Formula & Case & Method & Remark & Result \\
\hline
reaction CH3CH* → CH2CH* + H* on Si-terminated ZrSi2(021) (axes c < a < b) & - & harmonic transition-state theory on rev-vdW-DF2 & this method missed its lab check on barriers & log10 of the forward rate constant in s⁻¹ (200 °C) 8.6; log10 of the forward rate constant in s⁻¹ (300 °C) 9.3; log10 of the forward rate constant in s⁻¹ (400 °C) 9.7; log10 of the backward rate constant in s⁻¹ (300 °C, per site at unit coverages) 5.5 \\
reaction cyclo[C(CH2CH3)CH(O)CHCHCHCH]* → PhEt* + O* on Ru(10-11) & PhEt: ethylbenzene & harmonic transition-state theory on RPBE//rev-vdW-DF2 & - & log10 of the forward rate constant in s⁻¹ (200 °C) 9.7; log10 of the forward rate constant in s⁻¹ (300 °C) 10.3; log10 of the forward rate constant in s⁻¹ (400 °C) 10.8; log10 of the backward rate constant in s⁻¹ (300 °C, per site at unit coverages) -1.0 \\
Si$_{2}$H$_{6}$* + F* → SiH$_{3}$SiH$_{2}$* + HF* on Ir(111) predosed to 11.6 F per nm² & 1.03 nm² surface supercell & harmonic transition-state theory on optB88-vdW//rev-vdW-DF2 & the same calculation in rev-vdW-DF2 missed its lab check on clean surfaces' barriers; a pose with a barely broken bond is lower; an adsorbate has partly split; an adsorbed state may be short-lived; it may split as it lands; only an estimate, as no saddle converged; may be too fast, as any rise to the separated fragments isn't counted & log10 of the forward rate constant in s⁻¹ (200 °C, per site at unit coverages) 8.4; log10 of the forward rate constant in s⁻¹ (300 °C, per site at unit coverages) 9.2; log10 of the forward rate constant in s⁻¹ (400 °C, per site at unit coverages) 9.7 \\
elementary step AlH$_{2}$Br* + * → AlH$_{2}$* + Br* on Al$_{3}$Ta(110) with Al termination & - & harmonic transition-state theory on RPBE//rev-vdW-DF2 & - & log10 of the forward rate constant in s⁻¹ (200 °C) 6.9; log10 of the forward rate constant in s⁻¹ (300 °C) 8.0; log10 of the forward rate constant in s⁻¹ (400 °C) 8.7; log10 of the backward rate constant in s⁻¹ (300 °C, per site at unit coverages) 11.3; log10 of the reaction probability per collision from the gas (300 °C) 0.0 \\
dissociation step *SiH$_{2}$N(CH$_{3}$)$_{2}$ → *N(CH$_{3}$)$_{2}$ + *SiH$_{2}$ on the (110) facet of Mo & - & harmonic transition-state theory on r²SCAN+rVV10//rev-vdW-DF2 & the same calculation in rev-vdW-DF2 missed its lab check on barriers & log10 of the forward rate constant in s⁻¹ (200 °C) 9.0; log10 of the forward rate constant in s⁻¹ (300 °C) 9.8; log10 of the forward rate constant in s⁻¹ (400 °C) 10.4; log10 of the backward rate constant in s⁻¹ (300 °C, per site at unit coverages) 5.2 \\
bond scission of adsorbed CF$_{2}$O that gives CFO* and F* on tungsten (110) & - & harmonic transition-state theory on optB88-vdW//rev-vdW-DF2 & the same calculation in rev-vdW-DF2 missed its lab check on barriers; the saddle is mainly another motion than the bond's breaking & log10 of the forward rate constant in s⁻¹ (200 °C) 10.0; log10 of the forward rate constant in s⁻¹ (300 °C) 10.4; log10 of the forward rate constant in s⁻¹ (400 °C) 10.6; log10 of the backward rate constant in s⁻¹ (300 °C, per site at unit coverages) -6.7; log10 of the reaction probability per collision from the gas (300 °C) 0.0 \\
CCHCHCHCHC(ads) → CCHCHCCHC(ads) + H(ads) on Si-terminated C54-phase TiSi$_{2}$(111) & - & harmonic transition-state theory on optB88-vdW//rev-vdW-DF2 & the same calculation in rev-vdW-DF2 missed its lab check on barriers; the surface itself rearranges; the barrier may be far too high, as the path may not begin at the reactant's lowest pose & log10 of the forward rate constant in s⁻¹ (200 °C) 0.2; log10 of the forward rate constant in s⁻¹ (300 °C) 2.4; log10 of the forward rate constant in s⁻¹ (400 °C) 3.9; log10 of the backward rate constant in s⁻¹ (300 °C, per site at unit coverages) 1.8 \\
reaction H2O* + O* → 2 OH* on Si-terminated tetragonal MoSi2(112) precovered with 14.5 O per nm² & 1.24 nm² surface supercell & harmonic transition-state theory on rev-vdW-DF2 & this method missed its lab check on clean surfaces' barriers; the surface itself rearranges; the layer has a lower arrangement that the search missed; the layer rearranges into a lower form than its reference; may include a further rebuilding of the surface & log10 of the forward rate constant in s⁻¹ (200 °C, per site at unit coverages) 11.8; log10 of the forward rate constant in s⁻¹ (300 °C, per site at unit coverages) 12.0; log10 of the forward rate constant in s⁻¹ (400 °C, per site at unit coverages) 12.2 \\